Simulation summary

compound	symmetry	theory	result
CaFeIn3O4	R-3m	r²SCAN	formation energy per atom -1.6 eV atom⁻¹
Li$_4$TiMo$_{12}$S$_{16}$	P$\bar{1}$	r²SCAN	magnetization M 0.0 μ_B/atom
TiCr$_2$In	Pmma	r²SCAN	magnetization M 0.0 μ_B/atom
Ba$_3$MoSe$_5$	P$\bar{6}$2m	r²SCAN	maximum on-site magnetic moment 1.82 μB; μ$_{0M}$ 0.00 T; modulus of the electron spin polarization P(E$_F$) 0.00 %
Hf2C	Fd-3m	r²SCAN	mass density 12.41 g/cm³; cohesive energy (E$_{coh}$) 7.55 eV atom⁻¹; electronic density of states at the Fermi level N(E$_F$) 0.321 per eV per atom
Cs2SrFe12O20	Fm-3	r2SCAN+U	maximum on-site magnetic moment 3.66 μB; μ$_{0M}$ 0.00 T; FM stabilisation energy against the most favourable competing order -294 meV per magnetic atom
BaNiTiO$_4$	P$\bar{1}$	r2SCAN+U	computed minimum direct band gap 1.63 eV
Cu$_5$Si$_2$	C2/m	r²SCAN	volume 12 Å³ per atom
Ta$_2$Se$_3$	P2$_1$/m	r2SCAN+rVV10	formation energy per atom -0.9 eV atom⁻¹
Cd$_3$ZnO$_4$	R$\bar{3}$m	r²SCAN	magnetization M 0.0 μ_B/atom
InGaAs2	I-42d	r2SCAN+rVV10	magnetization M 0.0 μ_B/atom
CaAuGaO$_4$	Pnna	r²SCAN	magnetization M 0.0 μ_B/atom